MgCd4Se2Te3 in R3m | PBEsol | hole mass (harmonic mean over directions): 0.193 m_e | shear modulus (Hill average): 13.82 GPa | Young's modulus (Hill average): 37.49 GPa | elastic constant C11: 66.19 GPa | elastic constant C12: 33.82 GPa
Rb3Ag3Sb2 in R-3m | r²SCAN | hole mass (harmonic mean over directions): 0.697 m_e
ScIn2AlN4 in R3m | PBEsol (remark: doubtful) | hole mass (harmonic mean over directions): 0.608 m_e
CuAgCl2 in P-4m2 | r²SCAN | hole mass (harmonic mean over directions): 1.015 m_e